1. stack of pseudomorphic Si on Si0.75Ge0.25(001), interface (1): TASK (remark: not checked against measurements) conduction band offset (CBM of Si less that of Si0.75Ge0.25) -0.23 eV